Relaxed structures from a DFT study of B on Ga's site next to Ga on As's site in GaAs (F-43m)

They can include metastable forms and reference structures, such as a clean host or a free molecule. Learned potentials proposed many of the starting structures, and made any amorphous part.

A periodic cell (As127BGa128), relaxed in DD-r2SCAN (8.6% exact exchange):
256
Lattice="-11.3151 11.3151 11.3151 11.3151 -11.3151 11.3151 11.3151 11.3151 -11.3151" pbc="T T T"
Ga 8.489 11.311 -8.488
As 9.911 9.895 -7.077
Ga 8.499 8.479 -5.666
Ga 8.489 14.138 -5.663
Ga 5.649 16.969 -5.65
As 15.566 7.061 -4.251
As 7.077 9.896 -4.256
As 7.075 4.251 -4.237
As 9.911 7.069 -4.247
As 4.245 12.724 -4.245
As 7.077 15.548 -4.236
Ga 5.691 8.45 -2.852
Ga 11.348 8.486 -2.856
Ga 8.527 11.278 -2.851
Ga 5.659 2.838 -2.822
Ga 11.318 2.834 -2.827
Ga 2.832 5.655 -2.824
Ga 8.486 5.675 -2.817
Ga 14.149 5.654 -2.829
Ga 5.655 14.138 -2.828
As 1.42 1.418 -1.408
As 7.072 1.421 -1.409
As 15.563 4.238 -1.418
As 4.252 4.257 -1.404
As 9.903 4.251 -1.413
As 7.098 7.103 -1.392
As 12.735 7.07 -1.418
As 4.209 9.831 -1.447
As 9.945 9.886 -1.45
As 1.411 12.724 -1.411
As 7.123 12.703 -1.402
As 4.249 15.549 -1.407
Ga 5.445 11.458 -0.212
Ga 0.002 0 0.001
Ga 5.652 0.005 -0.004
Ga 11.32 0.007 -0.004
Ga 16.972 -0.001 0
Ga 2.834 2.838 0.003
Ga 8.484 2.843 0.004
Ga 14.141 2.836 -0.001
Ga 19.798 2.825 0.002
Ga -0.006 5.653 0.005
Ga 5.661 5.692 0.005
Ga 11.301 5.68 0.006
Ga 16.969 5.657 0
Ga 2.804 8.45 0.036
Ga 14.14 8.488 0
Ga 8.427 8.649 0.011
Ga 2.828 14.138 -0.001
Ga 0.006 16.969 -0.007
Ga 11.251 11.304 0.06
Ga 8.505 14.082 0.111
As 1.419 -1.415 1.415
As 7.069 -1.41 1.413
As 12.728 -1.412 1.413
As -1.413 1.415 1.416
As 4.247 1.422 1.416
As 9.902 1.422 1.413
As 15.555 1.417 1.414
As 18.384 4.244 1.416
As 1.419 4.252 1.419
As 7.071 4.262 1.416
As 12.723 4.255 1.412
As -1.419 7.071 1.417
As 4.264 7.103 1.443
As 9.866 7.117 1.381
As 1.4 9.896 1.421
As 1.42 15.548 1.421
As -1.407 18.381 1.414
As 4.254 12.702 1.467
As 9.788 12.595 1.614
Ga 7.45 9.998 1.794
Ga 5.664 -2.828 2.827
Ga 11.314 -2.827 2.827
Ga 2.834 0.004 2.827
Ga 8.483 0.009 2.827
Ga 14.14 0.005 2.827
Ga 0.004 2.832 2.828
Ga 5.66 2.843 2.828
Ga 11.308 2.845 2.828
Ga 16.962 2.837 2.828
Ga -2.832 5.656 2.832
Ga 2.839 5.675 2.83
Ga 8.476 5.702 2.821
Ga 14.113 5.687 2.83
Ga -0.01 8.478 2.843
Ga 5.667 8.648 2.772
Ga 11.238 8.553 2.811
Ga -2.832 11.311 2.833
Ga -0.007 14.138 2.834
Ga 5.767 14.082 2.849
Ga 2.863 16.942 2.832
Ga -2.828 16.971 2.827
Ga 0.016 19.789 2.828
Ga 2.805 11.277 2.871
B 8.55 11.401 2.894
As 9.771 10.087 4.115
As 7.27 12.595 4.132
As 7.072 -4.246 4.244
As 12.729 -4.243 4.241
As 4.252 -1.411 4.237
As 9.896 -1.413 4.24
As 15.556 -1.413 4.238
As 1.419 1.419 4.241
As 7.069 1.422 4.246
As 12.725 1.421 4.242
As 18.384 1.417 4.238
As -1.415 4.243 4.244
As 4.243 4.251 4.247
As 9.889 4.266 4.234
As 15.541 4.259 4.241
As 7.037 7.116 4.211
As 12.68 7.121 4.229
As -4.243 12.73 4.247
As 4.291 15.503 4.233
As -1.415 15.558 4.244
As -4.242 18.386 4.24
As 1.437 18.367 4.239
As -4.245 7.066 4.252
As 1.409 7.069 4.256
As -1.421 9.895 4.255
As 4.206 9.886 4.289
As 1.406 12.731 4.251
Ga 2.848 -2.834 5.645
Ga 16.976 -0.004 5.648
Ga 5.662 5.679 5.646
Ga 11.304 5.678 5.648
Ga 8.466 8.552 5.582
Ga 5.716 11.304 5.595
Ga 11.283 11.329 5.628
Ga 8.5 14.11 5.633
Ga 11.32 -5.653 5.664
Ga 8.483 -2.827 5.658
Ga 14.147 -2.831 5.65
Ga 0.01 -0.002 5.652
Ga 5.651 0.007 5.664
Ga 11.308 0.007 5.652
Ga 2.829 2.834 5.662
Ga 8.484 2.845 5.652
Ga 14.137 2.838 5.656
Ga -0.004 5.652 5.668
Ga -2.831 8.474 5.675
Ga 2.8 8.486 5.693
Ga 14.128 8.49 5.653
Ga -5.658 11.315 5.661
Ga -0.007 11.313 5.669
Ga -2.831 14.147 5.663
Ga 2.845 14.132 5.66
Ga -5.654 16.968 5.654
Ga 0.008 16.967 5.655
Ga 5.667 16.955 5.655
As 9.885 7.121 7.024
As 4.287 12.717 7.036
As 12.733 -7.07 7.077
As 9.897 -4.243 7.073
As 15.555 -4.249 7.064
As 1.438 -1.414 7.052
As 7.069 -1.412 7.072
As 12.718 -1.424 7.062
As -1.408 1.417 7.065
As 4.231 1.416 7.087
As 9.898 1.421 7.069
As 1.408 4.237 7.084
As 7.068 4.254 7.067
As 12.722 4.253 7.066
As -1.421 7.052 7.096
As 4.238 7.07 7.079
As 15.55 7.073 7.071
As -4.244 9.9 7.078
As 1.393 9.901 7.098
As 7.072 9.903 7.072
As 12.706 9.909 7.05
As -7.067 12.733 7.079
As -1.418 12.734 7.078
As 7.082 15.532 7.054
As 1.425 15.552 7.068
Ga 11.32 -8.484 8.495
Ga 8.484 -5.672 8.476
Ga 5.656 -2.832 8.483
Ga 11.306 -2.831 8.491
Ga 2.809 0.001 8.509
Ga 8.482 0.005 8.484
Ga 14.119 0.005 8.464
Ga 0 2.817 8.504
Ga 5.655 2.835 8.486
Ga 11.312 2.838 8.482
Ga -2.828 5.627 8.523
Ga 2.827 5.654 8.493
Ga 8.486 5.687 8.457
Ga 14.14 5.655 8.485
Ga -5.662 8.485 8.487
Ga -0.014 8.482 8.507
Ga 5.656 8.488 8.484
Ga 11.309 8.49 8.472
Ga -2.832 11.319 8.493
Ga 2.85 11.316 8.468
Ga 8.488 11.315 8.484
Ga 5.662 14.138 8.48
As 9.897 -7.074 9.904
As 7.071 -4.251 9.894
As 12.72 -4.249 9.9
As 4.243 -1.417 9.901
As 9.894 -1.413 9.9
As 1.377 1.402 9.946
As 7.07 1.417 9.9
As -1.426 4.189 9.95
As 4.238 4.238 9.907
As 9.897 4.259 9.886
As -4.245 7.069 9.905
As 1.405 7.061 9.91
As 7.072 7.074 9.899
As 12.727 7.073 9.894
As -7.079 9.902 9.895
As -1.423 9.904 9.911
As 4.242 9.898 9.902
As 9.903 9.9 9.901
As 1.427 12.731 9.89
As 7.072 12.726 9.902
Ga 8.481 -2.834 11.313
Ga 5.656 -0.002 11.316
Ga 11.304 -0.004 11.32
Ga 2.821 2.823 11.321
Ga 8.484 2.837 11.306
Ga -0.004 5.64 11.326
Ga -5.654 5.658 11.321
Ga 5.656 5.657 11.313
Ga -8.487 8.485 11.313
Ga -2.832 8.487 11.323
Ga 2.824 8.483 11.316
Ga 8.491 8.484 11.313
As 4.24 -4.241 12.731
As 1.413 -1.412 12.731
As 7.07 -1.419 12.731
As 4.242 1.411 12.731
As 9.894 1.417 12.728
As -4.236 4.248 12.738
As 1.394 4.217 12.741
As 7.071 4.244 12.728
As -7.069 7.069 12.73
As -1.415 7.069 12.731
As 4.235 7.064 12.73
As 7.072 9.896 12.729
Ga 5.654 -2.831 14.15
Ga 2.825 0 14.148
Ga 5.658 2.825 14.142
Ga 2.817 5.643 14.144
Ga 5.654 8.481 14.141
Ga -0.026 2.795 14.159
Ga -2.816 5.657 14.158
As 4.242 -1.415 15.563
As 1.425 1.42 15.569
As -1.403 4.246 15.571
As 4.245 4.241 15.557
Ga 2.836 2.831 16.979
As -1.406 1.42 18.399
Ga 2.816 0.003 19.79

A periodic cell (As127BGa128, charge -1, net moment 1 μB), relaxed in DD-r2SCAN (8.6% exact exchange):
256
Lattice="-11.3151 11.3151 11.3151 11.3151 -11.3151 11.3151 11.3151 11.3151 -11.3151" pbc="T T T"
As 12.542 10.04 -10.039
As 10.041 12.539 -10.029
Ga 11.312 8.529 -8.529
Ga 8.53 11.312 -8.524
As 7.071 7.07 -7.07
As 12.72 7.098 -7.097
As 9.896 9.894 -7.067
As 7.099 12.719 -7.095
Ga 5.657 5.656 -5.656
Ga 11.314 5.672 -5.672
Ga 8.486 8.485 -5.654
Ga 5.673 11.317 -5.672
As 12.728 4.251 -4.25
As 4.251 12.729 -4.251
As 7.057 4.235 -4.235
As 4.243 7.074 -4.242
As 9.898 7.068 -4.24
As 7.073 9.902 -4.242
Ga 5.618 2.825 -2.825
Ga 11.311 2.834 -2.833
Ga 16.983 2.824 -2.824
Ga 2.846 5.65 -2.818
Ga 8.476 5.653 -2.829
Ga 14.147 5.658 -2.831
Ga 5.658 8.486 -2.829
Ga 11.316 8.485 -2.83
Ga 2.833 11.315 -2.833
Ga 8.489 11.317 -2.829
Ga 5.658 14.147 -2.83
Ga 2.826 16.98 -2.828
As 7.053 1.414 -1.414
As 12.726 1.417 -1.416
As 18.398 1.411 -1.411
As 4.208 4.218 -1.388
As 9.893 4.24 -1.414
As 15.564 4.24 -1.416
As 1.416 7.067 -1.41
As 7.063 7.066 -1.411
As 12.73 7.068 -1.415
As 4.241 9.9 -1.413
As 9.9 9.9 -1.414
As 1.418 12.729 -1.415
As 7.071 12.731 -1.413
As 4.241 15.562 -1.414
As 1.413 18.393 -1.414
Ga 1.219 1.144 -1.143
Ga 2.667 2.786 -0.067
Ga 5.612 0.007 -0.006
Ga 11.309 0.001 0
Ga 16.984 -0.004 0.004
B 22.574 -0.046 0.046
Ga 8.471 2.825 -0.002
Ga 14.146 2.823 -0.003
Ga 5.635 5.641 -0.006
Ga 0.008 5.653 0.023
Ga 11.311 5.653 -0.003
Ga 2.828 8.482 0.004
Ga 8.481 8.481 -0.003
Ga 14.153 8.474 0.001
Ga 0.002 11.314 0.001
Ga 5.656 11.315 0
Ga 2.829 14.146 0.003
Ga 0 16.981 0.002
As 7.053 -1.405 1.406
As 12.728 -1.414 1.414
As 18.389 -1.421 1.422
As 9.894 1.417 1.417
As 15.563 1.413 1.412
As 4.208 1.45 1.386
As 7.063 4.242 1.417
As 12.727 4.234 1.407
As 1.431 4.274 1.445
As -1.416 7.077 1.418
As 4.243 7.073 1.423
As 9.896 7.068 1.412
As 15.576 7.051 1.41
As 1.419 9.902 1.422
As 7.071 9.9 1.414
As 12.734 9.894 1.413
As -1.415 12.729 1.416
As 4.245 12.73 1.419
As 1.414 15.561 1.416
As -1.419 18.383 1.422
Ga 2.764 0.02 2.743
Ga 5.639 -2.82 2.82
Ga 11.314 -2.832 2.832
Ga 16.972 -2.829 2.83
Ga 8.474 -0.002 2.825
Ga 14.145 0.002 2.827
Ga 0.013 2.771 2.754
Ga 5.639 2.817 2.818
Ga 11.309 2.834 2.835
Ga 16.991 2.823 2.823
Ga -2.821 5.643 2.826
Ga 14.147 5.641 2.818
Ga 8.48 5.656 2.831
Ga -0.002 8.489 2.835
Ga 5.659 8.486 2.834
Ga 11.313 8.48 2.826
Ga -2.834 11.318 2.834
Ga 2.838 11.314 2.842
Ga 8.487 11.312 2.827
Ga 0.001 14.145 2.83
Ga 5.659 14.147 2.835
Ga -2.829 16.97 2.831
Ga 2.826 16.989 2.823
Ga 2.821 5.678 2.853
As 7.062 -4.238 4.238
As 12.73 -4.247 4.247
As 4.194 -1.398 4.193
As 9.896 -1.415 4.242
As 15.558 -1.413 4.243
As 1.413 1.414 4.237
As 7.066 1.416 4.242
As 12.728 1.415 4.243
As -1.402 4.198 4.202
As 4.244 4.247 4.246
As 15.568 4.236 4.236
As -4.239 7.062 4.239
As 12.728 7.051 4.225
As -1.419 9.903 4.248
As 9.899 9.897 4.238
As 1.415 12.73 4.247
As 7.079 12.729 4.249
As -1.417 15.555 4.247
As 4.242 15.566 4.241
As 9.899 4.256 4.258
As 1.413 7.091 4.264
As 7.076 7.076 4.253
As 4.261 9.905 4.264
Ga 2.826 -2.823 5.641
Ga 0 -0.001 5.649
Ga 5.629 -0.003 5.628
Ga -2.823 2.825 5.646
Ga -0.004 5.634 5.635
Ga 14.136 8.462 5.638
Ga 5.663 -5.659 5.66
Ga 11.322 -5.67 5.67
Ga 8.483 -2.833 5.657
Ga 14.146 -2.828 5.659
Ga 11.313 -0.001 5.656
Ga 2.826 2.828 5.65
Ga 8.482 2.829 5.659
Ga 14.146 2.831 5.654
Ga -5.657 5.655 5.658
Ga 5.658 5.657 5.66
Ga 11.312 5.681 5.681
Ga -2.835 8.485 5.66
Ga 2.831 8.497 5.674
Ga 8.494 8.489 5.672
Ga -0.004 11.318 5.662
Ga 5.689 11.313 5.688
Ga 11.323 11.292 5.661
Ga -2.839 14.144 5.663
Ga 2.832 14.147 5.658
As 12.745 9.871 7.041
As 7.083 -7.076 7.076
As 12.748 -7.085 7.085
As 4.242 -4.24 7.064
As 9.904 -4.248 7.075
As 1.414 -1.416 7.069
As 7.056 -1.414 7.056
As 12.728 -1.414 7.072
As -1.412 1.414 7.07
As 4.241 1.414 7.069
As 9.9 1.414 7.072
As -4.239 4.238 7.066
As 1.416 4.243 7.07
As 7.076 4.249 7.077
As 12.731 4.245 7.072
As -1.416 7.058 7.06
As 4.253 7.08 7.079
As 9.913 7.114 7.117
As -4.252 9.898 7.073
As 1.412 9.908 7.081
As 7.124 9.914 7.12
As -1.422 12.729 7.076
As 4.249 12.731 7.075
Ga 11.388 -8.527 8.525
Ga 8.504 -5.671 8.498
Ga 5.659 -2.835 8.483
Ga 11.32 -2.833 8.492
Ga 2.829 -0.003 8.484
Ga 8.478 -0.003 8.478
Ga 0.001 2.828 8.485
Ga 5.658 2.83 8.483
Ga 11.316 2.83 8.487
Ga -2.833 5.657 8.486
Ga 2.831 5.661 8.485
Ga 8.492 5.669 8.49
Ga -5.677 8.498 8.498
Ga -0.006 8.48 8.481
Ga 5.676 8.492 8.493
Ga 11.328 8.562 8.544
Ga -2.844 11.317 8.491
Ga 2.831 11.319 8.492
Ga 8.569 11.316 8.564
As 9.934 -7.09 9.908
As 7.08 -4.249 9.901
As 4.245 -1.419 9.9
As 9.898 -1.414 9.897
As 1.418 1.415 9.901
As 7.071 1.414 9.899
As -1.416 4.243 9.901
As 9.903 4.246 9.902
As 4.251 4.251 9.901
As -4.25 7.074 9.899
As 1.413 7.073 9.9
As 7.099 7.095 9.911
As -7.107 9.931 9.865
As -1.421 9.898 9.899
As 4.248 9.903 9.902
As 10.041 10.03 10.091
Ga 8.57 -8.563 11.314
Ga 5.689 -5.688 11.317
Ga 8.487 -2.827 11.318
Ga 0.002 -0.001 11.316
Ga 5.656 0 11.316
Ga -2.837 2.838 11.318
Ga 2.834 2.834 11.315
Ga 8.489 2.83 11.313
Ga -5.686 5.688 11.319
Ga -0.003 5.659 11.316
Ga 5.673 5.672 11.314
Ga -2.841 8.49 11.317
Ga 2.83 8.489 11.313
Ga 8.53 8.524 11.318
Ga -8.552 8.573 11.295
As 7.124 -7.12 12.716
As 7.071 -1.414 12.73
As -1.417 1.418 12.729
As 4.241 1.413 12.73
As 1.413 4.243 12.73
As 7.073 4.242 12.728
As -4.259 4.259 12.729
As -7.122 7.123 12.713
As -1.419 7.074 12.73
As 4.243 7.073 12.728
Ga 5.659 -2.834 14.144
Ga 2.828 -0.004 14.148
Ga 0.004 2.823 14.148
Ga 5.658 2.829 14.144
Ga -2.832 5.658 14.148
Ga 2.831 5.656 14.144
As 4.243 -1.422 15.557
As 1.416 1.411 15.563
As 7.063 1.412 15.564
As -1.411 4.24 15.563
As 4.243 4.243 15.556
Ga 5.635 0.006 16.989
Ga -2.812 2.818 16.986
Ga 2.846 2.819 16.979
As 4.244 -4.245 18.383
As -1.382 1.407 18.404
As 4.208 1.389 18.412
Ga 2.667 0.069 19.843

A periodic cell (As127BGa128, charge +1, net moment 1 μB), relaxed in r2SCAN:
256
Lattice="-11.3357 11.3357 11.3357 11.3357 -11.3357 11.3357 11.3357 11.3357 -11.3357" pbc="T T T"
Ga 8.503 11.334 -8.503
As 9.927 9.915 -7.089
Ga 8.51 8.499 -5.677
Ga 8.502 14.166 -5.67
Ga 5.659 17 -5.659
As 9.924 7.085 -4.253
As 7.088 9.917 -4.261
As 4.254 12.749 -4.251
As 7.084 4.253 -4.249
As 7.09 15.574 -4.238
Ga 5.68 8.478 -2.864
Ga 8.521 11.316 -2.851
Ga 5.671 2.833 -2.831
Ga 2.835 5.666 -2.832
Ga 8.51 5.667 -2.837
Ga 14.176 5.664 -2.836
Ga 11.346 8.494 -2.839
Ga 5.657 14.164 -2.827
As 1.42 1.416 -1.411
As 7.087 1.418 -1.414
As 18.421 1.417 -1.415
As 4.25 4.248 -1.417
As 15.592 4.248 -1.422
As 9.919 4.253 -1.415
As 7.08 7.089 -1.414
As 12.757 7.087 -1.416
As 4.23 9.865 -1.437
As 9.925 9.922 -1.412
As 1.416 12.749 -1.413
As 7.125 12.723 -1.388
As 4.258 15.584 -1.409
Ga 5.547 11.384 -0.12
Ga 0.002 -0.001 0.003
Ga 17.003 0.002 0
Ga 2.836 2.833 0.004
Ga 8.503 2.835 0.003
Ga 14.167 2.843 -0.006
Ga 19.835 2.833 0.003
Ga 5.664 5.663 -0.003
Ga 11.324 5.685 -0.007
Ga 2.803 8.478 0.013
Ga 8.439 8.556 -0.013
Ga 2.84 14.164 -0.01
Ga 0.008 17 -0.008
Ga 11.276 11.335 0.079
Ga 8.517 14.115 0.104
As 1.421 -1.417 1.419
As 7.083 -1.414 1.416
As 12.754 -1.415 1.416
As -1.416 1.417 1.418
As 4.253 1.418 1.42
As 9.924 1.418 1.415
As 15.582 1.424 1.417
As 1.418 4.253 1.417
As 7.085 4.255 1.418
As 12.742 4.266 1.417
As -1.421 7.085 1.42
As 4.253 7.089 1.413
As 9.887 7.127 1.413
As 1.406 9.917 1.421
As 1.429 15.574 1.423
As -1.408 18.415 1.417
As 4.279 12.723 1.458
As 9.807 12.633 1.62
Ga 7.427 10.095 1.76
Ga 5.671 -2.833 2.836
Ga 11.336 -2.83 2.833
Ga 2.836 0 2.836
Ga 8.501 0.004 2.834
Ga 14.168 0.004 2.831
Ga 0 2.834 2.837
Ga 5.67 2.835 2.836
Ga 11.331 2.842 2.832
Ga 16.994 2.845 2.833
Ga -2.837 5.667 2.838
Ga 2.83 5.667 2.843
Ga 8.496 5.683 2.829
Ga 14.141 5.7 2.834
Ga -0.01 8.499 2.843
Ga 5.654 8.556 2.772
Ga 11.27 8.585 2.829
Ga -2.836 11.334 2.836
Ga 5.771 14.115 2.85
Ga -0.003 14.165 2.835
Ga -2.831 17.002 2.832
Ga 2.868 16.977 2.836
Ga 0.015 19.827 2.833
Ga 2.816 11.316 2.854
B 8.568 11.428 2.901
As 9.794 10.116 4.127
As 7.287 12.633 4.14
As 12.753 -4.248 4.248
As 15.586 -1.414 4.246
As 18.418 1.422 4.246
As 9.915 4.263 4.248
As 15.57 4.268 4.249
As 7.08 7.127 4.22
As 12.705 7.134 4.238
As 4.299 15.539 4.241
As -4.248 18.42 4.247
As 1.437 18.403 4.248
As 7.085 -4.25 4.253
As 4.252 -1.415 4.254
As 9.918 -1.416 4.251
As 1.42 1.419 4.252
As 7.082 1.418 4.257
As 12.752 1.422 4.251
As -1.417 4.252 4.253
As 4.252 4.253 4.252
As -4.251 7.079 4.261
As 1.414 7.085 4.257
As -1.422 9.915 4.26
As 4.255 9.922 4.258
As -4.25 12.753 4.253
As 1.414 12.755 4.256
As -1.416 15.587 4.252
Ga 8.496 8.585 5.603
Ga 5.746 11.335 5.609
Ga 11.344 -5.656 5.677
Ga 2.841 -2.841 5.668
Ga 8.5 -2.83 5.669
Ga 14.172 -2.833 5.659
Ga 0.004 -0.003 5.666
Ga 5.66 0.002 5.678
Ga 11.332 0.007 5.665
Ga 17.007 -0.001 5.657
Ga 2.831 2.834 5.677
Ga 8.499 2.842 5.664
Ga 14.164 2.845 5.665
Ga -0.004 5.662 5.679
Ga 5.66 5.685 5.657
Ga 11.326 5.69 5.659
Ga -2.836 8.491 5.683
Ga 2.828 8.494 5.679
Ga 14.156 8.51 5.663
Ga -5.666 11.335 5.67
Ga -0.003 11.333 5.672
Ga -2.832 14.17 5.669
Ga 2.853 14.161 5.665
Ga 0.011 16.998 5.665
Ga 5.678 16.99 5.666
As 9.905 7.134 7.038
As 4.298 12.741 7.044
As 12.756 -7.082 7.089
As 4.257 -4.259 7.081
As 15.581 -4.258 7.073
As 9.915 -4.248 7.086
As 1.421 -1.415 7.085
As 7.083 -1.415 7.087
As 12.748 -1.424 7.081
As -1.412 1.419 7.083
As 4.237 1.416 7.102
As 9.918 1.422 7.085
As 1.412 4.246 7.097
As 7.084 4.266 7.075
As 12.747 4.262 7.08
As -1.421 7.068 7.106
As 4.251 7.087 7.09
As 15.579 7.088 7.084
As -4.25 9.918 7.089
As 1.417 9.92 7.089
As 7.089 9.925 7.09
As 12.729 9.929 7.062
As -7.08 12.752 7.089
As -1.417 12.755 7.089
As 1.428 15.581 7.08
As 7.095 15.564 7.065
Ga 11.344 -8.495 8.515
Ga 8.502 -5.68 8.492
Ga 5.668 -2.837 8.5
Ga 11.326 -2.833 8.505
Ga 2.811 0.001 8.531
Ga 8.498 0.004 8.501
Ga 14.151 0.012 8.484
Ga -0.003 2.825 8.521
Ga 5.661 2.843 8.5
Ga 11.332 2.845 8.497
Ga -2.832 5.641 8.537
Ga 2.831 5.664 8.509
Ga 8.501 5.7 8.474
Ga 14.165 5.671 8.498
Ga -5.671 8.503 8.502
Ga 0 8.495 8.51
Ga 5.671 8.506 8.505
Ga 11.33 8.51 8.489
Ga -2.833 11.336 8.505
Ga 2.862 11.336 8.479
Ga 8.508 11.341 8.506
Ga 0.009 14.169 8.499
Ga 5.676 14.165 8.493
As 9.915 -7.085 9.923
As 7.085 -4.258 9.912
As 12.74 -4.258 9.914
As 4.252 -1.418 9.92
As 9.913 -1.414 9.92
As 7.084 1.424 9.915
As 4.245 4.248 9.925
As 9.916 4.268 9.903
As -4.251 7.085 9.922
As 1.412 7.077 9.926
As 7.085 7.087 9.919
As 12.751 7.088 9.912
As -7.093 9.92 9.912
As -1.415 9.92 9.921
As 4.252 9.918 9.92
As 9.921 9.919 9.921
As 1.433 12.752 9.905
As 1.375 1.405 9.966
As -1.427 4.203 9.967
Ga 5.668 -5.669 11.335
Ga 11.328 -5.671 11.341
Ga 2.836 -2.83 11.339
Ga 8.498 -2.839 11.333
Ga 5.667 0.002 11.336
Ga 11.324 -0.001 11.34
Ga 2.824 2.83 11.345
Ga 8.5 2.845 11.327
Ga -5.662 5.674 11.343
Ga -0.003 5.655 11.347
Ga 5.666 5.667 11.336
Ga -8.502 8.503 11.334
Ga -2.832 8.503 11.339
Ga 2.832 8.499 11.337
Ga 8.507 8.5 11.335
Ga -5.672 11.337 11.332
Ga 0.009 11.338 11.328
As 7.083 -7.083 12.754
As 4.251 -4.249 12.754
As 1.421 -1.411 12.758
As 7.084 -1.42 12.753
As 4.252 1.417 12.754
As 9.913 1.422 12.751
As 1.397 4.228 12.764
As -4.243 4.26 12.761
As 7.086 4.253 12.752
As -7.083 7.085 12.754
As -1.415 7.086 12.754
As 4.243 7.077 12.753
As 7.084 9.916 12.753
Ga 5.667 -2.835 14.175
Ga 2.837 0.005 14.177
Ga -0.021 2.81 14.196
Ga 5.67 2.833 14.168
Ga -2.822 5.673 14.182
Ga 2.823 5.656 14.171
Ga 5.665 8.497 14.166
As 4.252 -1.417 15.59
As 1.433 1.427 15.599
As -1.404 4.264 15.601
As 4.254 4.25 15.584
Ga -0.025 0.028 16.979
Ga -2.809 2.81 16.984
Ga 2.846 2.841 17.013
Ga 5.672 5.665 16.997
As -1.406 1.427 18.438
Ga 2.822 0.003 19.826
